Computed values

- hydroxylated α-cristobalite SiO2(101) (single silanols, 4.9 OH/nm²), band of the Si-O stretch of OH bonded to In and Si (one mode per cell) at the reacting site after the step In-O-H* + HfCl4 → In-O-HfCl3* + HCl (earlier: InMe3 binds at O-H and loses Me as CH4, then H2O replaces the grafted group's Me with OH, releasing CH4 (twice)), 1.6 nm² cell: r2SCAN+rVV10 (remark: not checked against measurements; the product may have lower forms) infrared intensity (per cell, field normal to the surface) 77 km/mol
- BaF2(111), reaction Ba(NMe2)* + F* → Ba vacancy + BaF(NMe2)(g) at a top Ba atom (originally bonded to 7 F), 1.48 nm² cell: HSE06-D3(BJ)//r2SCAN+rVV10 (remark: not checked against measurements) desorption energy of the etch product 5.42 eV